Computed values

magnesium iodate (Mg(IO₃)₂) (P2₁, #4) by r2SCAN meta-GGA → volumetric mass density 4.62 g/cm^3, ΔE vs. competing phases -116 meV/atom, E_coh 3.34 eV/atom